Crystal  Space group  System  Theory  Result
BP grown at 1100 °C (anion share 1) with Be at a doping level of 10^18.43 cm⁻³  -  -  VASP (PBEsol with hybrid band edges)  base-10 logarithm of the hole concentration per cm³ 18.16; log10 of the solubility limit in cm⁻³ 18.29; dopant chemical potential relative to saturation 0.0733 eV
Σ5(210) symmetric tilt grain boundary of Ag with segregated B and Be  -  -  VASP (PBEsol)  grain boundary energy per unit area 0.062 J/m^2; interfacial work of separation 2.11 J/m^2; dilation perpendicular to the boundary plane 0.655 Å
Cu9Mg7Al9Te25  P1  -  r²SCAN  formation enthalpy -0.6 eV per atom
RbGaH2  Cmcm  native H interstitial  the study of a defect (r²SCAN, against HSE06's band edges)  ΔEf of the defect at midgap under optimal growth conditions for its formation 1.47 eV